Within HSE, a C vacancy with added 4 H near the interface of SiO2 on the polar faces of 4H-SiC (3.8 Å into the 4H-SiC from interface 1, the Si face, (0001), of 4H-SiC against SiO2) (remark: one site in one model; this method missed its lab check) is found to have an A_iso(29Si) of the atom with the highest spin population, q = +1 of -18.6 MHz. Within HSE, (V_O + H) near the interface of amorphous SiO₂ with overlying monoclinic HfO₂(001) (d = 0.7 Å from interface 1 into m-HfO₂) (remark: one site in one model; its rebonding leaves an atom further out short of a bond; this method missed its lab check) is found to have an A_iso(29Si) of the atom with the highest spin population, q = 0 of -1265.1 MHz.